Calculated properties

With HISS, we obtain for nitrogen substituting for oxygen in amorphous indium zinc oxide with In:Zn = 5:1 (3-fold O site, pre-defect distances 1.87/1.91 Å to Zn and 2.03 Å to In) (remark: a learned potential made the glass; not checked against measurements, and a related check on crystals missed; a single hole may be bound too weakly; one site in one model) a transition level ε(+/0) measured down from the CBM of 0.72 eV, a transition level ε(0/-) measured down from the CBM of 0.24 eV, a transition level ε(+/0) measured from the VBM of 2.21 eV and a transition level ε(0/-) measured from the VBM of 2.69 eV.
With DD-PBE0, we obtain for N_O in amorphous In-Ga-Zn-O (In:Ga:Zn = 10:1:1) (O site, pre-defect nearest-neighbor distances 2.08 Å (In), 2.09 Å (Zn), 2.11 Å (In), 2.52 Å (In)) (remark: a learned potential made the glass; not checked against measurements, and a related check on crystals missed; one site in one model; may include the glass's own relaxation) a transition level ε(+/-) measured down from the CBM of 0.70 eV and a transition level ε(+/-) measured from the VBM of 1.92 eV.
Calculations on N_O in amorphous In-Ga-Zn-O (In:Ga:Zn = 3:1:1) (3-fold O site, pre-defect distances 1.85/1.95 Å to Ga and 2.16 Å to In) with HSE06 (remark: a learned potential made the glass; not checked against measurements, and a related check on crystals missed; the RPA puts such levels lower in energy; one site in one model) yield a transition level ε(+/-) measured down from the CBM of -0.14 eV.
With HSE06, we obtain for nitrogen substituting for oxygen in amorphous gallium zinc oxide with Ga:Zn = 1:5 (O site with Ga–O = 1.82 Å and Zn–O = 1.94, 2.07, 2.11 Å before defect formation) (remark: a learned potential made the glass; not checked against measurements, and a related check on crystals missed; a single hole may be bound too weakly; one site in one model; includes a lasting rearrangement of the glass) a transition level ε(+/0) measured down from the CBM of 0.68 eV, a transition level ε(0/-) measured down from the CBM of 1.15 eV, a transition level ε(+/0) measured from the VBM of 1.89 eV and a transition level ε(0/-) measured from the VBM of 1.42 eV.
With r2SCAN, we obtain for a substitutional nitrogen impurity (N_O) in amorphous InGaZnO4 (threefold O site in the pristine host, with Ga at 1.89 Å, Zn at 1.95 Å and In at 2.12 Å) (remark: a learned potential made the glass; not checked against measurements, and a related check on crystals missed; a single hole may be bound too weakly; one site in one model) a transition level ε(0/-) measured down from the CBM of 0.58 eV and a transition level ε(0/-) measured from the VBM of 0.71 eV.
Calculations on N on O's site in amorphous In-Ga-Zn oxide (In:Ga:Zn = 2:1:2) (at an O site originally bonded to Ga at 1.80 Å, Zn at 1.96 Å, In at 2.10 Å) with DD-PBE0 (remark: a learned potential made the glass; not checked against measurements, and a related check on crystals missed; a single hole may be bound too weakly; one site in one model) yield a transition level ε(+/0) measured down from the CBM of 1.58 eV, a transition level ε(0/-) measured down from the CBM of 0.85 eV, a transition level ε(+/0) measured from the VBM of 1.52 eV and a transition level ε(0/-) measured from the VBM of 2.25 eV.
With HISS, we obtain for F on O's site in amorphous In-Ga-Zn oxide (In:Ga:Zn = 5:1:6) (at an O site originally bonded to Zn at 1.91 Å, Zn at 1.93 Å, Zn at 1.94 Å, Zn at 1.98 Å) (remark: a learned potential made the glass; not checked against measurements; one site in one model) a transition level ε(+/-) measured down from the CBM of -0.27 eV.
With r2SCAN, we obtain for F_O in amorphous In-Ga-Zn-O (In:Ga:Zn = 1:4:1) (3-fold O site, pre-defect distances 1.82/1.83 Å to Ga and 2.02 Å to Zn) (remark: a learned potential made the glass; not checked against measurements; one site in one model; the ion has left its site, so it's more like an interstitial near a neutral vacancy) a transition level ε(+/-) measured down from the CBM of -0.35 eV.
With DD-PBE0, we obtain for fluorine substituting for oxygen in amorphous indium zinc oxide with In:Zn = 1:1 (3-fold O site, pre-defect distances 1.86/1.88 Å to Zn and 2.07 Å to In) (remark: a learned potential made the glass; not checked against measurements; one site in one model) a transition level ε(+/-) measured down from the CBM of -0.34 eV.
Calculations on interstitial hydrogen in amorphous indium gallium zinc oxide (In:Ga:Zn = 1:2:1) (sample #5, 171 atoms) with HISS (remark: a learned potential made the glass; not checked against measurements) yield a position of the (+1/-1) defect level below the bottom of the conduction band (energetically most favourable site for each charge, hydride centres only at -1) of -0.02 eV and an E_CBM − ε(+1/-1), each charge state in its own ground-state site of 0.25 eV.
Calculations on interstitial H in amorphous In-Ga-Zn oxide (In:Ga:Zn = 2:3:1) (174-atom sample no. 7) with HSE06 (remark: a learned potential made the glass; not checked against measurements; the RPA puts such levels lower in energy) yield a position of the (+1/-1) defect level below the bottom of the conduction band (energetically most favourable site for each charge, hydride centres only at -1) of -0.79 eV and an E_CBM − ε(+1/-1), each charge state in its own ground-state site of -0.70 eV.
With DD-PBE0, we obtain for interstitial O in amorphous In-Ga oxide (In:Ga = 1:2) (at a site where it rests at charge 0 as a peroxide ion, with O bonded to Ga at 1.95 Å, In at 2.25 Å, and O bonded to Ga at 1.97 Å, In at 2.30 Å) (remark: a learned potential made the glass; not checked against measurements, and a related check on crystals missed; one site in one model; includes a lasting rearrangement of the glass) a transition level ε(0/2-) measured down from the CBM of 1.64 eV and a transition level ε(0/2-) measured from the VBM of 2.15 eV.